trigonal TaMn3 in P3m1 by r2SCAN (remark: not the ground state) => DOS near E_F (about ±0.4 eV) 0.879 states/eV per atom, spin polarisation in the vicinity of the Fermi level 33.08 %, maximum atom-resolved spin moment 3.437 Bohr magnetons
tetragonal SrRhGa in P4/nmm, (1 0 1) facet, d_slab = 11.2 Å by r2SCAN+SOC => DOS near E_F (about ±0.2 eV) 0.750 states/eV per atom
orthorhombic Cr3Co in Cmcm, (0 0 1) facet, d_slab = 4.0 Å by PET-OMat-S (machine-learned potential) => E_surf 2.7 J m⁻²
Sr2Zn4AlGe3 in P-4m2, neutral Ge vacancy (4-fold site), 30-atom cell by HSE06 => DOS near E_F (about ±0.4 eV) 0.207 states/eV per atom
monoclinic Ru2IrCo4 in Cm by MVS => magnetic moment per atom 1.2 Bohr magnetons per atom
BeAg2SiSe4 in I-4, Te substituting for Se, 1 in 16 by HSE06 => cell length a 5.934 Å, c 10.35 Å, ⟨d⟩ from the doped site to its 4 NNs 2.604 Å, atomic volume change ΔΩ/Ω_0 1.484 %
triclinic Mg2Hg3Zn2Te7 in P1, In incorporated on the Zn sublattice (In_Zn) (site 1 of 2), substitution level 1/4 by r2SCAN => cell length a 4.586 Å, b-axis length 10.20 Å, c 11.18 Å, ⟨d⟩ from the doped site to its 4 NNs 2.897 Å, atomic volume change ΔΩ/Ω_0 2.755 %
orthorhombic PNF2 in Cmc2_1, Sn incorporated on the P sublattice (Sn_P), substitution level 1/8 by SOGGA => calculated max. energy gap near E_F 3.724 eV, calculated energy gap between occupied and unoccupied states 0.000 eV
monoclinic MgBe2S3 in Cc, (0 1 0) facet, d_slab = 16.4 Å by WC (remark: doubtful: it includes the strain energy of another functional's geometry) => E_surf 0.8 J m⁻²
stannite-type Cu2HgGeS4, Br incorporated on the S sublattice (Br_S), substitution level 1/16 by r2SCAN => substitution energy E_sub 1.0 eV
monoclinic GeBiGaTe4 in C2/m, free-standing 2D crystal, 1-layer-thick film by r2SCAN+rVV10 => average nearest-neighbor distance ⟨d_NN⟩ 2.852 Å, height difference Δz between the highest and lowest atoms 10.93 Å, cell length a 4.141 Å, b-axis length 7.333 Å
tetragonal Bi2VSbO8 in I-4 by PBEsol+U => hole conductivity effective mass (directional harmonic mean) 1.274 m_0